{"formula": "gaseous LiF", "case": "name: lithium fluoride", "xc": "ωB97M-V//ωB97X-D3(BJ)", "change in the cation's energy on relaxing from the neutral's geometry [eV]": -0.53, "change in the anion's energy on relaxing from the neutral's geometry [eV]": -0.02}
{"formula": "gaseous SnS", "case": "name: tin monosulfide", "xc": "ωB97M-V//ωB97X-D3(BJ)", "change in the cation's energy on relaxing from the neutral's geometry [eV]": -0.29, "change in the anion's energy on relaxing from the neutral's geometry [eV]": -0.12}
{"formula": "gaseous GeBr3", "case": "name: tribromogermyl radical", "xc": "ωB97M-V//ωB97X-D3(BJ)", "change in the cation's energy on relaxing from the neutral's geometry [eV]": -1.03, "change in the anion's energy on relaxing from the neutral's geometry [eV]": -0.84}
{"formula": "gaseous AsH2(NH2)", "case": "name: aminoarsine", "xc": "ωB97M-V//ωB97X-D3(BJ)", "change in the cation's energy on relaxing from the neutral's geometry [eV]": -1.24}
{"formula": "gaseous AsFCl", "case": "name: chlorofluoroarsenic", "xc": "ωB97M-V//ωB97X-D3(BJ)", "change in the cation's energy on relaxing from the neutral's geometry [eV]": -0.17, "change in the anion's energy on relaxing from the neutral's geometry [eV]": -0.22}
{"formula": "gaseous CrO2", "case": "name: chromium dioxide", "xc": "ωB97M-V//ωB97X-D3(BJ)", "remark": "spin-contaminated", "change in the cation's energy on relaxing from the neutral's geometry [eV]": -0.44}
{"formula": "gaseous ZrF4(PH3)", "case": "name: tetrafluoro(phosphine)zirconium", "xc": "ωB97M-V//ωB97X-D3(BJ)", "change in the cation's energy on relaxing from the neutral's geometry (the cation is in loosely held pieces) [eV]": -1.91}
{"formula": "gaseous WCl4(NH2)", "case": "name: amidotetrachlorotungsten", "xc": "ωB97M-V//ωB97X-D3(BJ)", "change in the cation's energy on relaxing from the neutral's geometry [eV]": -0.22, "change in the anion's energy on relaxing from the neutral's geometry [eV]": -0.26}
{"formula": "gaseous SOI2", "case": "name: diiodooxosulfur", "xc": "ωB97M-V//ωB97X-D3(BJ)", "change in the cation's energy on relaxing from the neutral's geometry (the cation is rearranged) [eV]": -0.42, "change in the anion's energy on relaxing from the neutral's geometry [eV]": -1.12}
{"formula": "gaseous GeCl3(NHtBu)", "case": "name: (tert-butylamino)trichlorogermane", "xc": "ωB97M-V//ωB97X-D3(BJ)", "remark": "the ion is at best metastable", "change in the cation's energy on relaxing from the neutral's geometry [eV]": -0.62}
{"formula": "gaseous SnMe(OMe)", "case": "name: methoxo(methyl)tin", "xc": "ωB97M-V//ωB97X-D3(BJ)", "change in the cation's energy on relaxing from the neutral's geometry [eV]": -0.31, "change in the anion's energy on relaxing from the neutral's geometry [eV]": -0.11}
{"formula": "gaseous Rh(hfac)(cod)", "case": "name: (1,5-cyclooctadiene)(hexafluoroacetylacetonato)rhodium", "xc": "ωB97M-V//ωB97X-D3(BJ)", "change in the cation's energy on relaxing from the neutral's geometry [eV]": -0.27, "change in the anion's energy on relaxing from the neutral's geometry [eV]": -0.37}
{"formula": "gaseous GeMe", "case": "name: methylgermanium", "xc": "ωB97M-V//ωB97X-D3(BJ)", "change in the cation's energy on relaxing from the neutral's geometry [eV]": -0.07, "change in the anion's energy on relaxing from the neutral's geometry [eV]": -0.06}
{"formula": "gaseous B(NMe2)", "case": "name: (dimethylamido)boron", "xc": "ωB97M-V//ωB97X-D3(BJ)", "change in the cation's energy on relaxing from the neutral's geometry [eV]": -0.15}
{"formula": "gaseous SiCpMe2", "case": "name: (cyclopentadienyl)dimethylsilicon", "xc": "ωB97M-V//ωB97X-D3(BJ)", "change in the cation's energy on relaxing from the neutral's geometry [eV]": -1.67, "change in the anion's energy on relaxing from the neutral's geometry [eV]": -0.66}
{"formula": "gaseous SiBr(NMe2)2", "case": "name: bromobis(dimethylamido)silicon", "xc": "ωB97M-V//ωB97X-D3(BJ)", "change in the cation's energy on relaxing from the neutral's geometry [eV]": -1.46, "change in the anion's energy on relaxing from the neutral's geometry [eV]": -0.96}